First-principles data

## pristine monoclinic ZrO2(-111), C atom (bonded to 3 H and In; C-In 2.19 Å) of intact adsorbed InMe3, coverage = 0.75/nm2
HSE06 ΔSCF on r²SCAN+rVV10 geometries results
remark: not checked against measurements
core-level C 1s binding-energy shift (relative to C bonded to 3 H and In in gaseous InMe3): -0.82 eV

## hydroxyl-terminated hexagonal La2O3(0001) with a surface OH density of 10.0 nm⁻², C atom (in C3H8AlO2; bonded to 3 H and C; one of 2 alike) of the adsorbed product of the step O-AlMe(OiPr)* + H2O → O-Al(OH)(OiPr)* + CH4 (earlier: AlMe2(OiPr) monomer binds at O-H and loses Me as CH4), coverage = 0.83/nm2
HSE06 ΔSCF on r²SCAN+rVV10 geometries results
remark: not checked against measurements; one of several forms of this termination; the surface is metastable, as it has a lower form; the product may have lower forms; a little less sure, as it converged slowly
core-level C 1s binding-energy shift (relative to C bonded to 3 H and C in gaseous AlMe2(OiPr)): -1.48 eV

## uncovered (0001) face of cobalt, C atom (bonded to H, C and N; one of 2 alike) of intact adsorbed 1,3-dimethylimidazol-2-ylidene, coverage = 1.19/nm2
r²SCAN ΔSCF on r²SCAN+rVV10 geometries results
remark: not checked against measurements; the hole is probably overscreened in this small cell; a charge-transfer final state, so the main line may lie higher
core-level C 1s binding-energy shift (relative to C bonded to H, C and N in gaseous IMe, after adding the adsorbate-free surface's work function): 0.09 eV
final-state (screening) part of the C 1s shift (relative to C bonded to H, C and N in gaseous IMe, after adding the adsorbate-free surface's work function): -1.97 eV

## uncovered (111) face of aluminum, C atom (in C11H10Co2O5; bonded to 2 C and 2 Co) of the adsorbed product of the step CCTBA → CO* + C11H10Co2O5* (CCTBA dissociates at its Co-C bond), coverage = 0.91/nm2
r²SCAN ΔSCF on r²SCAN+rVV10 geometries results
remark: not checked against measurements; the product may have lower forms; a charge-transfer final state, so the main line may lie higher
core-level C 1s binding-energy shift (relative to C bonded to 2 C and 2 Co in gaseous CCTBA, after adding the adsorbate-free surface's work function): -2.00 eV
final-state (screening) part of the C 1s shift (relative to C bonded to 2 C and 2 Co in gaseous CCTBA, after adding the adsorbate-free surface's work function): -2.02 eV

## Ir(111)-(2×2)-O (θ = 1/4, fcc sites), C atom (in C7H9; bonded to 2 H and 2 C) of the adsorbed product of the step Ru(EtCp)2 → Ru(EtCp)* + EtCp*, coverage = 0.98/nm2
r²SCAN ΔSCF on r²SCAN+rVV10 geometries results
remark: not checked against measurements; the product may have lower forms
core-level C 1s binding-energy shift (relative to C bonded to 2 H and 2 C in gaseous Ru(EtCp)2, after adding the adsorbate-free surface's work function): -0.09 eV
initial-state part of the C 1s shift (relative to C bonded to 2 H and 2 C in gaseous Ru(EtCp)2, after adding the adsorbate-free surface's work function): 1.76 eV
final-state (screening) part of the C 1s shift (relative to C bonded to 2 H and 2 C in gaseous Ru(EtCp)2, after adding the adsorbate-free surface's work function): -1.85 eV

## bare Pt(111), C atom (in C11H10Co2O5; bonded to 2 C and 2 Co) of the adsorbed product of the step CCTBA → CO* + C11H10Co2O5* (CCTBA dissociates at its Co-C bond), coverage 0.94 per nm²
RPBE ΔSCF on r²SCAN+rVV10 geometries results
remark: not checked against measurements; the program warned about the relaxation's electronic state; the product may have lower forms
core-level C 1s binding-energy shift (relative to C bonded to 2 C and 2 Co in gaseous CCTBA, after adding the adsorbate-free surface's work function): -1.33 eV

## gaseous 1,1-dimethylhydrazine (Me2NNH2), C atom (bonded to 3 H and N; one of 2 alike), gas phase, single molecule
CCSD(T) with a fixed core hole on r²SCAN+rVV10 geometries results
core-level C 1s binding-energy shift (relative to C bonded to 4 H in gaseous CH4): 0.45 eV

## SiO2 on 4H-SiC(1-100), C atom (bonded to 1 C at 1.50 Å and 3 Si at 1.92 to 1.98 Å; bonded to the added C; 1.4 Å into the 4H-SiC from the interface) at C on Si's site (charge +1; spin moment 1 μB; 2.3 Å into the 4H-SiC from the interface) in a stack
r²SCAN ΔSCF on HSE06 geometries results
remark: atoms' shifts narrowly missed their lab check; one small model of the interface; the mean of any spin-split line
core-level C 1s binding-energy shift (relative to the same atom without the defect): 1.48 eV

## uncovered (0001) face of ruthenium, C atom (in C9H15Pt; bonded to H, 2 C and Pt, and to Ru of the surface; C-C 1.46 to 1.48 Å, C-Pt 2.42 Å, C-surface Ru 2.24 Å; one of 2 alike) of the adsorbed product of the step Pt(MeCp)Me3 → C9H15Pt* + H* (Pt(MeCp)Me3 dissociates at a C-H bond of the ring's methyl), coverage = 0.99/nm2
PBEsol ΔSCF on r²SCAN+rVV10 geometries results
remark: not checked against measurements; the product may have lower forms
core-level C 1s binding-energy shift (relative to C bonded to H, 2 C and Pt in gaseous Pt(MeCp)Me3, C-C 1.43 Å, C-Pt 2.33 Å, after adding the adsorbate-free surface's work function): -0.20 eV

## non-crystalline SiO2 carrying 4.1 OH per nm² of surface, C atom (in C7H8OSi; bonded to H and 2 C; one of 5 alike) of the adsorbed product of the step O-H* + O-SiPh(OMe)2* → (O)2SiPh(OMe)* + MeOH (earlier: SiPh(OMe)3 binds at O-H and loses OMe as MeOH), coverage = 0.69/nm2
HSE06 ΔSCF on r²SCAN+rVV10 geometries results
remark: not checked against measurements; one small patch, and a learned potential made the glass; the surface is metastable, as it has a lower form; the product may have lower forms
core-level C 1s binding-energy shift (relative to C bonded to H and 2 C in gaseous SiPh(OMe)3, a mean over 2 such atoms): 0.22 eV

## amorphous InGaZnO4 with 6.9 OH per nm², C atom (in C6H14O2Ti; bonded to 3 H and C; one of 4 alike) of the adsorbed product of the step O-H* + O-Ti(OiPr)3* → (O)2Ti(OiPr)2* + iPrOH (earlier: Ti(OiPr)4 binds at O-H and loses OiPr as iPrOH), coverage 0.86 per nm²
r²SCAN ΔSCF on r²SCAN+rVV10 geometries results
remark: not checked against measurements; one small patch, and a learned potential made the glass; the surface is metastable, as it has a lower form; the product may have lower forms
core-level C 1s binding-energy shift (relative to C bonded to 3 H and C in gaseous Ti(OiPr)4): -0.42 eV
initial-state part of the C 1s shift (relative to C bonded to 3 H and C in gaseous Ti(OiPr)4): 0.21 eV
final-state (screening) part of the C 1s shift (relative to C bonded to 3 H and C in gaseous Ti(OiPr)4): -0.63 eV

## uncovered (110) face of molybdenum, C atom (bonded to 2 H and O, and to 2 Mo of the surface) of intact adsorbed HCHO, coverage = 0.89/nm2
PBEsol ΔSCF on r²SCAN+rVV10 geometries results
remark: not checked against measurements
core-level C 1s binding-energy shift (relative to C bonded to 2 H and O in gaseous HCHO, after adding the adsorbate-free surface's work function): -4.47 eV

## clean (100) facet of the cubic polymorph of TaN (distorted structure), C atom (bonded to 2 H, O and C; one of 4 alike) of intact adsorbed Si(OEt)4, coverage = 0.65/nm2
PBEsol ΔSCF on r²SCAN+rVV10 geometries results
remark: not checked against measurements; the thin slab distorts; the surface is metastable, as it has a lower form; the slab is probably too thin, so it may be 0.4 eV off; the hole is probably overscreened in this small cell
core-level C 1s binding-energy shift (relative to C bonded to 2 H, O and C in gaseous Si(OEt)4, after adding the adsorbate-free surface's work function): -1.26 eV

## non-crystalline Ta2O5 carrying 4.7 OH per nm² of surface, C atom (bonded to 3 H and Si; one of 3 alike) of intact adsorbed SiMe3(NMe2), coverage = 0.79/nm2
r²SCAN ΔSCF on r²SCAN+rVV10 geometries results
remark: not checked against measurements; one small patch, and a learned potential made the glass; the surface is metastable, as it has a lower form; at best metastable, as a reacted form is lower
core-level C 1s binding-energy shift (relative to C bonded to 3 H and Si in gaseous SiMe3(NMe2)): -0.93 eV
initial-state part of the C 1s shift (relative to C bonded to 3 H and Si in gaseous SiMe3(NMe2)): 0.17 eV
final-state (screening) part of the C 1s shift (relative to C bonded to 3 H and Si in gaseous SiMe3(NMe2)): -1.10 eV

## bare, unpassivated (110) InAs, C atom (in C3H9Si; bonded to 3 H and Si; one of 3 alike) of the adsorbed product of the step SiMe3(NMe2) → SiMe3* + NMe2*, coverage = 0.64/nm2
PBEsol ΔSCF on r²SCAN+rVV10 geometries results
remark: not checked against measurements; the product may have lower forms
core-level C 1s binding-energy shift (relative to C bonded to 3 H and Si in gaseous SiMe3(NMe2)): -0.96 eV

## bare AlN(10-10), C atom (in C2H5; bonded to 2 H and C, and to Al of the surface) of reacted AlEt3 (split into C4H10Al (on Al and N) and C2H5 (on Al)), coverage 1.08 per nm²
PBEsol ΔSCF on r²SCAN+rVV10 geometries results
remark: not checked against measurements; other products may be lower
core-level C 1s binding-energy shift (relative to C bonded to 2 H, C and Al in gaseous AlEt3): -1.09 eV

## amorphous Si3N4 with 4.3 F and 4.3 NH per nm², C atom (bonded to H, N and C; one of 2 alike) of intact adsorbed pyridine, coverage 0.86 per nm²
HSE06 ΔSCF on r²SCAN+rVV10 geometries results
remark: not checked against measurements; one small patch, and a learned potential made the glass; the surface is metastable, as it has a lower form; less sure, as electrons probably drifted into a level that the hole pulls down
core-level C 1s binding-energy shift (relative to C bonded to H, N and C in gaseous pyridine): 0.54 eV

## hydroxylated monoclinic HfO2 (-111) facet with 2.3 terminal OH and 2.3 μ-OH groups per nm², C atom (in C4H12NSi; bonded to 2 H, N and C; one of 2 alike) of the adsorbed product of the step O-H* + SiH2(NEt2)2 → O-SiH2(NEt2)* + HNEt2, coverage = 0.76/nm2
r²SCAN ΔSCF on r²SCAN+rVV10 geometries results
remark: not checked against measurements; the product may have lower forms
core-level C 1s binding-energy shift (relative to C bonded to 2 H, N and C in gaseous SiH2(NEt2)2): -0.74 eV
initial-state part of the C 1s shift (relative to C bonded to 2 H, N and C in gaseous SiH2(NEt2)2): 0.46 eV
final-state (screening) part of the C 1s shift (relative to C bonded to 2 H, N and C in gaseous SiH2(NEt2)2): -1.20 eV

## Al2O3 (amorphous, bare surface), C atom (bonded to 2 H, C and Zn) of intact adsorbed ZnEt2, coverage = 0.90/nm2
HSE06 ΔSCF on r²SCAN+rVV10 geometries results
remark: not checked against measurements; one small patch, and a learned potential made the glass; at best metastable, as a reacted form is lower; a bond of the surface opens
core-level C 1s binding-energy shift (relative to C bonded to 2 H, C and Zn in gaseous ZnEt2): -0.53 eV

## bare (11-20) face of 4H-SiC, C atom (in C2H5Zn; bonded to 3 H and C) of reacted ZnEt2 (split into C2H5Zn (on C and Si) and C2H5 (on Si)), coverage = 0.93/nm2
PBEsol ΔSCF on r²SCAN+rVV10 geometries results
remark: not checked against measurements; other products may be lower
core-level C 1s binding-energy shift (relative to C bonded to 3 H and C in gaseous ZnEt2): -0.22 eV

## uncovered (110) face of tungsten, C atom (bonded to 2 H and 2 C; one of 2 alike) of intact adsorbed BuOH, coverage = 0.88/nm2
r²SCAN ΔSCF on r²SCAN+rVV10 geometries results
remark: not checked against measurements
core-level C 1s binding-energy shift (relative to C bonded to 2 H and 2 C in gaseous BuOH, a mean over 2 such atoms, after adding the adsorbate-free surface's work function): -0.47 eV
initial-state part of the C 1s shift (relative to C bonded to 2 H and 2 C in gaseous BuOH, a mean over 2 such atoms, after adding the adsorbate-free surface's work function): 1.54 eV
final-state (screening) part of the C 1s shift (relative to C bonded to 2 H and 2 C in gaseous BuOH, a mean over 2 such atoms, after adding the adsorbate-free surface's work function): -2.01 eV

## gaseous acetone, C atom (bonded to O and 2 C), gas phase, single molecule
CCSD(T) with a fixed core hole on r²SCAN+rVV10 geometries results
core-level C 1s binding-energy shift (relative to C bonded to 4 H in gaseous CH4): 2.89 eV

## p(2×2) asymmetric-dimer reconstruction of clean Ge(100), C atom (bonded to H and 2 C) of intact adsorbed hexafluoroacetylacetone (enol), coverage = 0.78/nm2
r²SCAN ΔSCF on r²SCAN+rVV10 geometries results
remark: not checked against measurements
core-level C 1s binding-energy shift (relative to C bonded to H and 2 C in gaseous Hhfac): -2.48 eV
initial-state part of the C 1s shift (relative to C bonded to H and 2 C in gaseous Hhfac): -0.43 eV
final-state (screening) part of the C 1s shift (relative to C bonded to H and 2 C in gaseous Hhfac): -2.05 eV

## uncovered (111) face of copper, C atom (bonded to O and Co, and to Cu of the surface; one of 2 alike) of intact adsorbed Co(CO)3(NO), coverage = 1.14/nm2
PBEsol ΔSCF on r²SCAN+rVV10 geometries results
remark: not checked against measurements
core-level C 1s binding-energy shift (relative to C bonded to O and Co in gaseous Co(CO)3(NO), after adding the adsorbate-free surface's work function): -2.77 eV